First-principles data

Calculations on the gas-phase reaction Al(OiPr)3 + HF → AlF(OiPr)2 + iPrOH with r2SCAN-D4//PBE0-D3(BJ) (remark: not checked against measurements) yield a reaction enthalpy change, ΔH_rxn (298 K) of -45.2 kJ/mol.
With ωB97M(2)//PBE0-D3(BJ), we obtain for the gas-phase reaction SiMe3(NC4H8) + HF → SiMe3F + pyrrolidine (NC4H8: pyrrolidino) (remark: not checked against measurements) a reaction enthalpy change, ΔH_rxn (298 K) of -86.7 kJ/mol.
With r2SCAN-D4//PBE0-D3(BJ), we obtain for the gas-phase reaction GaMe2(OMe) → GaHMe2 + HCHO (remark: not checked against measurements) a reaction enthalpy change, ΔH_rxn (298 K) of 163.7 kJ/mol.
With RPBE//PBE0-D3(BJ), we obtain for the gas-phase reaction SiCl3N(C(CH3)(NCH3))(CH3) → SiCl3N(C(CH3)(N))(CH3) + CH3 (remark: not checked against measurements) a molar enthalpy of reaction at 298 K of 316.4 kJ/mol.
Calculations on the gas-phase reaction CH3NCH2 → CH2N + CH3 with RPBE//PBE0-D3(BJ) yield a molar enthalpy of reaction at 298 K of 273.4 kJ/mol.
Calculations on the gas-phase reaction MoOCl3 + NH3 → MoOCl2(NH2) + HCl with r2SCAN-D4//PBE0-D3(BJ) (remark: not checked against measurements) yield a reaction enthalpy change, ΔH_rxn (298 K) of 40.6 kJ/mol.
Calculations on the gas-phase reaction H2O → OH + H with rev-vdW-DF2//PBE0-D3(BJ) (remark: not checked against measurements) yield a molar enthalpy of reaction at 298 K of 503.0 kJ/mol.
With PBE0-D3(BJ)//ωB97X-D3(BJ), we obtain for the gas-phase oxidative addition Ir(EtCp) + Si2H6 → Ir(EtCp)(SiH3)2 (remark: the same calculation in ωB97M-V missed its lab check on transition metals' reaction enthalpies; strong spin-orbit coupling is left out) an enthalpy change from reactants to products at 298 K of -356.5 kJ/mol.
Calculations on the gas-phase reaction Hf(MeCp)2Me(OMe) + H2O → Hf(MeCp)2Me(OH) + MeOH with PBE0-D3(BJ) (remark: not checked against measurements) yield a reaction enthalpy change, ΔH_rxn (298 K) of 10.8 kJ/mol and a reaction entropy at a temperature of 298 K and a pressure of 1 bar of 15 J/(mol K).
Calculations on the gas-phase reaction CF3CHCHC(CF3)O → CF2CCHC(CF3)O + HF with PBE0-D3(BJ) (remark: not checked against measurements) yield a molar enthalpy of reaction at 298 K of 189.8 kJ/mol and an entropy change on reaction at a temperature of 298 K and a pressure of 1 bar of 150 J/(mol K).
Calculations on the gas-phase reaction GaCl2(NHEt) → GaHCl2 + HN=CHMe with ωB97M(2)//PBE0-D3(BJ) (remark: not checked against measurements) yield a reaction enthalpy change, ΔH_rxn (298 K) of 127.6 kJ/mol.
With ωB97M-V//PBE0-D3(BJ), we obtain for the gas-phase reaction Pb(OtBu)2 → Pb(OH)(OtBu) + Me2C=CH2 (remark: not checked against measurements) a reaction enthalpy change, ΔH_rxn (298 K) of 59.2 kJ/mol, a reaction Gibbs free energy at 298 K and 1 bar of 3 kJ/mol, a reaction Gibbs free energy at 500 K and 1 bar of -37 kJ/mol and a reaction Gibbs free energy at 700 K and 1 bar of -77 kJ/mol.